amorphous InGaZnO4 (cooled at 3 K/ps), In atom (bonded to 5 O at 2.10 to 2.25 Å), defect-free, quenched sample 6; LAK on r2SCAN geometries (remark: such values missed their lab check, which had only other elements; a learned potential made the glass); quadrupole coupling C_Q of ¹¹⁵In: -227 MHz
amorphous GaZnO_x (Ga/Zn = 1/2), O atom (bonded to 1 Ga and 2 Zn; 3.08 Å from the defect) at interstitial H (charge -1; as H on metal; nearest metals Zn at 1.6 Å, Zn at 1.6 Å, Ga at 3.0 Å, Zn at 3.5 Å and Zn at 3.6 Å); HSE06 on r2SCAN geometries (remark: such values missed their lab check; a learned potential made the glass; usually not the lowest form at this charge; includes a lasting rearrangement of the glass); quadrupole coupling C_Q of ¹⁷O: 4.83 MHz
iridium(IV) oxide (IrO2) [P42/mnm, No. 136], Pt impurity, chemical potentials bounded by the elemental phases or spontaneous vacancy formation, competing compounds not considered; PBEsol on r2SCAN geometries (remark: not checked against measurements; this route is in doubt); equilibrium activation energy of diffusion as an interstitial, from its most stable site (Ir-rich): 5.67 eV; equilibrium activation energy of diffusion as an interstitial, from its most stable site (O-rich): 8.33 eV
gallium mononitride (GaN), Li–Mg complex (Li_Ga–Mg_Ga), charge -1, spin 1, about Cs symmetry, nucleus: Ga with 4 N at 1.95 Å, 5.99 Å from the atom with the most spin; PBEsol on HSE06 geometries (remark: the isotropic part lacks core polarization); isotropic ⁶⁹Ga hyperfine coupling a: -7.41 MHz; axial ⁶⁹Ga hyperfine coupling b (A∥ = a + 2b): 0.28 MHz
chlorinated monoclinic HfO2(-111), with 2.3 terminal Cl and 6.9 bridging Cl per nm², one impact of a neutral 15 eV Ar atom, incident along the normal, aimed at a point 0.1 Å from the middle of the widest gap between the top atoms, on a line that passes 0.14 Å from O 0.6 Å below the top and 1.89 Å from Hf 0.1 Å below the top, slab at 0 K, depths below the host's highest atom, negative above it; r2SCAN molecular dynamics (remark: one trajectory, not a mean); distance from the projectile to its nearest atom (at 53.7 fs): 1.97 Å; distance from the projectile to its nearest atom (at 58.9 fs): 2.08 Å; distance from the projectile to its nearest atom (at 132.3 fs): 2.69 Å; distance from the projectile to its nearest atom (at 195.3 fs): 3.09 Å; distance from the projectile to its nearest atom (at 219.3 fs): 3.08 Å; distance from the projectile to its nearest atom (at 267.3 fs): 3.69 Å
hafnium zirconate (HfZrO4) [Pc, No. 7], vacancy–vacancy complex (V_O–V_Zr), O site, 1 Hf + 2 Zr neighbours at a mean 2.11 Å, net moment 1 μB at charge +1 and 0 μB at charge 0, metastable form at charge +1; HISS (remark: the host also self-traps holes; from an extrapolated curve; such barriers missed their lab check, and real ones can be far lower); classical capture barrier from the configuration-coordinate curves (hole capture at charge 0): 0.00 eV
amorphous In-Ga-Zn-O (In:Ga:Zn = 1:3:6), Ga atom (bonded to 4 O; 3.51 Å from the defect) at an O vacancy holding one H (charge +1; as H on metal; the missing O was bonded to 1 Ga and 3 Zn; nearest metals Zn at 1.6 Å, Ga at 2.3 Å, Zn at 2.5 Å, Ga at 3.0 Å and Zn at 3.2 Å); r2SCAN meta-GGA (remark: not checked against measurements; a learned potential made the glass; without the cell's charged background, about 0.2 eV higher per unit of positive charge; with the core hole its sign may differ); initial-state Ga 1s binding-energy shift (relative to its element's mean in the defect-free film): -0.11 eV; initial-state Ga 1s binding-energy shift (relative to the same atom without the defect): -0.30 eV
bare Ta(110) surface, C atom (in CO; bonded to O, and to 4 Ta of the surface) of the adsorbed product of the step W(CO)5* → W(CO)4* + CO* (earlier: W(CO)6 dissociates at its bond to CO), adsorbate coverage of 0.81 per nm²; RPBE ΔSCF on r2SCAN+rVV10 geometries (remark: its lab check passed, but had no case like this; the product may have lower forms); core-level C 1s binding energy (from the Fermi level, calibrated to one measured line): 284.12 eV
otherwise H-terminated 4H-SiC(0001) with bilayer steps, reaction SiH3* + H* → SiH2* + H2(g) (elimination from an adsorbed fragment; the group's H leaves with the other site's H) at an atom of a step's edge and a top atom bonded to it (C-SiH3 and Si-H), 2.62 nm² surface cell; HSE06-D3(BJ)//r2SCAN+rVV10 (remark: not checked against measurements); activation barrier (from the start of the path): 3.15 eV; reverse barrier (from the adsorbed products): 1.23 eV
Si dangling bond with two Si back bonds and one O back bond near the Si(001)/HfO2 interface after S addition, 0.5 Å below the upper HfO2/Si(001) interface (interface 1), in the Si; HSE06 hybrid DFT (remark: one site in one model; the site was built around H, so may be tight; a lower structure may be missing; the passivant also bonds to other atoms; not checked against measurements); passivation reaction energy (negative if exothermic) exchanging atoms with orthorhombic S8 (Fermi level at mid-gap of Si): -1.37 eV; passivation reaction energy (negative if exothermic) from H2S, releasing H2 (Fermi level at mid-gap of Si): -0.95 eV
one Mn atom on free-standing monolayer 1H-MoSe2 with two neighbouring empty Se columns; rev-vdW-DF2 on r2SCAN+rVV10 geometries (remark: the same calculation in r2SCAN+rVV10 missed its lab check); binding energy (at its deepest site, against the free atom, positive if bound): 3.55 eV; energy relative to an adatom on the pristine sheet (at its deepest site): -2.94 eV
amorphous In-Ga oxide (In:Ga = 1:5), Ga atom (neighbours O at 1.84, 1.85, 1.87 and 1.89 Å; nearest metal Ga at 3.17 Å; 3.3 Å from the defect) at interstitial H (charge +1; as a hydroxyl; nearest metals Ga at 2.4 Å, Ga at 2.5 Å, Ga at 2.6 Å, Ga at 2.8 Å and Ga at 3.1 Å); HSE06 on r2SCAN geometries (remark: such values missed their lab check; a learned potential made the glass; includes a lasting rearrangement of the glass); quadrupole coupling C_Q of ⁷¹Ga: 3.6 MHz; field-gradient asymmetry η: 0.75